Calculated properties

Calculations on TiSnS3Se (No. 44) with HSE (remark: doubtful: it includes the strain energy of another functional's geometry) yield a ΔH_f of -0.86 eV per atom. Calculations on the (11-20) surface of Ni7Cu2 (No. 162) (film thickness 6.4 Å) with GGA-PBEsol yield a work function Φ of 4.86 eV. With HSE, we obtain for bismuth on the yttrium site (8-fold site) in Y5Ge3 (No. 193) (1 out of 20) a ΔE_sub of 1.93 eV. With vdW-DF3-opt2, we obtain for the (100) surface of CaZn2Si2 (No. 139) (film thickness 8.3 Å) a work function Φ of 3.91 eV.